Computed values

| Crystal | System | Method | Remark | Charge state of lowest formation energy with EF at the silicon valence band edge [e] | Stable charge state with the Fermi level at the conduction band minimum of Si [e] |
|---|---|---|---|---|---|
| interstitial H near the interface of SiO2 on Si(001) under 1.5% biaxial compression | on the a-SiO2 side, 5.7 Å from interface 1, bonds: 1 O at charge +1, 1 Si at charge -1 | TASK | one site in one model; shallow levels aren't counted | 1 | -1 |
| Si2=N• dangling bond near the Si3N4/Si(001) interface | z = 4.4 Å into amorphous Si3N4, with z = 0 at interface 1 | HISS | one site in one model; shallow levels aren't counted | 0.00 | -1 |
| O vacancy with added F near the Al2O3/Si(001) interface | 0.2 Å into the amorphous Al2O3 from interface 1, the upper (001) face of Si against Al2O3 | TASK | one site in one model; shallow levels aren't counted | 1 | -1 |
| V_O defect in the interface region of Si2N2O on Si(001) | site in the amorphous Si2N2O film, 1.8 Å off interface 2, CN = 2 (Si) | HISS | one site in one model; shallow levels aren't counted; a lower state of another sort isn't counted | 2 | 0.00 |
| a Si vacancy near the interface of HfO2 on Si(001) | 0.3 Å into the Si from interface 1, the upper (001) face of Si against HfO2, at a site bonded to 2 O + 2 Si | TASK | one site in one model; shallow levels aren't counted; includes a wider rearrangement of the stack | 0.00 | -2 |
| O vacancy with added H near the interface of La-doped HfO2/SiO2 on Si(001) | 0.2 Å into the amorphous HfO2 from interface 2, the first interface of SiO2 with HfO2 | HSE06 | one site in one model; shallow levels aren't counted; the passivant doesn't stay bonded at the defect; includes a wider rearrangement of the stack; its depth differs with its charge | 3 | 1 |
| V_N defect in the interface region of Si4O5N2 on Si(001) | site in the amorphous Si4O5N2 film, 0.1 Å off interface 2, CN = 3 (Si) | HISS | one site in one model; shallow levels aren't counted; the defect moves or rebonds away from this site; includes a wider rearrangement of the stack | 1 | -1 |
| H_i near the interfaces of Hf0.5Zr0.5O2 with a SiO2 interlayer on Si(001) | 1.4 Å into the amorphous Hf0.5Zr0.5O2 from interface 3, the second interface of SiO2 with Hf0.5Zr0.5O2, bonded to 1 O at charge +1, bonded to 2 Hf + 1 Zr at charge -1 | HISS | one site in one model; shallow levels aren't counted; includes a wider rearrangement of the stack; its depth differs with its charge | 1 | -1 |